{"formula": "bare Co(0001)", "case": "N atom (bonded to 3 Co of the surface) of adsorbed atomic N, coverage 1.19 per nm²", "xc": "r²SCAN+rVV10", "N–Co(surf) bond length [Å]": 1.78, "vertical position with respect to the top non-H surface atom prior to adsorption [Å]": 1.2}